First-principles data

With GGA-PBEsol, we obtain for a substitutional Si impurity at the Ga site (SiGa) in wurtzite gallium(III) nitride (#186) (in the q = +1 charge state) an on-site force constant of Si along the softest direction of 27.7 eV/Å², an on-site force constant of Si along the intermediate principal axis of 28.8 eV/Å² and an on-site force constant of Si along the stiffest direction of 28.8 eV/Å².
With GGA-PBEsol, we obtain for Si on Hf's site in monoclinic HfO2 (P21/c) (charge -2) an on-site force constant of Si along the softest direction of 12.5 eV/Å², an on-site force constant of Si along the intermediate principal axis of 15.0 eV/Å² and an on-site force constant of Si along the stiffest direction of 17.6 eV/Å².
With HSE06 hybrid DFT, we obtain for Si on a lattice site (SiGe) in diamond-cubic germanium (#227) (charge state q = 0) a direction-independent on-site spring constant k of silicon of 12.7 eV/Å².
With r2SCAN meta-GGA, we obtain for a substitutional Si impurity at the Sb site (SiSb) in B3 aluminium antimonide (in the q = -1 charge state) a direction-independent on-site spring constant k of silicon of 10.5 eV/Å².